According to rev-vdW-DF2, the reaction Ru(chd)(CO)* → Ru(chd)* + CO* on Al/Ru-terminated RuAl(110) (chd: 1,3-cyclohexadiene) has a Ru–C distance in the transition state, breaking bond of 2.80 Å, a ν_imag of the transition state (magnitude, slab frozen) of 112 1/cm, a transition-state net Bader charge of the adsorbate of -0.69 e and a zero-point energy correction to the forward activation energy of -0.01 eV.